Computed values

Y4C3 [I-43d, cubic], free holes by r2SCAN + SOC (remark: The undoped crystal's own electrons and holes change the coefficient by 10 μV/K or more up to 10¹⁸ per cm³ at 900 K, and the second set's often at heavier doping and lower temperature too. Those values hang on the gap, and on giving electrons and holes the same relaxation time. r2SCAN usually makes a gap too narrow. HSE06 gives these bands a gap of 1.13 eV) -> maximum power factor per unit relaxation time (PF/τ) at room temperature 7.4 ×10¹⁰ W/(m K² s), maximum power factor per unit relaxation time (PF/τ) at 600 K 19 ×10¹⁰ W/(m K² s), maximum power factor per unit relaxation time (PF/τ) at 900 K 31 ×10¹⁰ W/(m K² s)
Y3MgAlS7 [P63, hexagonal], conduction-band electrons by HSE06 + SOC -> maximum power factor per unit relaxation time (PF/τ) at room temperature 13 ×10¹⁰ W/(m K² s), maximum power factor per unit relaxation time (PF/τ) at 600 K 19 ×10¹⁰ W/(m K² s), maximum power factor per unit relaxation time (PF/τ) at 900 K 20 ×10¹⁰ W/(m K² s)
Ba3MgTa2O9 [P-3m1, trigonal], conduction-band electrons by HSE06 + SOC -> maximum power factor per unit relaxation time (PF/τ) at room temperature 11 ×10¹⁰ W/(m K² s), maximum power factor per unit relaxation time (PF/τ) at 600 K 34 ×10¹⁰ W/(m K² s), maximum power factor per unit relaxation time (PF/τ) at 900 K 55 ×10¹⁰ W/(m K² s)
2H-MoSe2, conduction-band electrons by r2SCAN + SOC (remark: The undoped crystal's own electrons and holes change the coefficient by 10 μV/K or more up to 10¹⁸ per cm³ at 900 K, and the second set's often at heavier doping and lower temperature too. Those values hang on the gap, and on giving electrons and holes the same relaxation time. r2SCAN usually makes a gap too narrow. HSE06 gives these bands a gap of 1.37 eV) -> (PF/τ)_max (300 K, abs(S) ≥ 100 μV/K) 23 ×10¹⁰ W/(m K² s)